Simulation summary

Crystal, Symmetry, Case, Theory, Remark, "Defect-induced change in the 1s binding energy of one nitrogen atom 1.5 Å from the center of the defect (initial-state model, relative to the perfect crystal) [eV]", "Initial-state EB(defective) − EB(pristine) for N 1s, averaged over 2 atoms 2.6 Å from the defect center [eV]", "Initial-state ΔEB(N 1s) w.r.t. perfect crystal (avg. of 2 atoms at r = 2.9 Å from defect center, lower-valued of 2 site types at this r) [eV]", Initial-state N 1s core-level binding energy shift relative to the pristine crystal for an atom 2.9 Å from the defect center (higher value of 2 inequivalent site types at that distance) [eV], "Defect-induced change in the 1s binding energy of one nitrogen atom 3.6 Å from the center of the defect (initial-state model, relative to the perfect crystal) [eV]", "Defect-induced change in the 1s binding energy of one nitrogen atom 4.4 Å from the center of the defect (initial-state model, relative to the perfect crystal) [eV]"
wurtzite GaN, P63mc, "interstitial F next to interstitial H, charge 0", DFT (r2SCAN), such values missed their lab check, 0.03, -0.29, -0.19, 0.38, -0.20, 0.22